Computed values

| crystal | space group | method | mean Bader basin volume (Hf) [Å³] | mean Bader basin volume (Ni) [Å³] | mean Bader basin volume (Bi) [Å³] |
|---|---|---|---|---|---|
| Hf3Ni4Bi4 | I-42m | r2SCAN | 15.3 | 17.0 | 29.6 |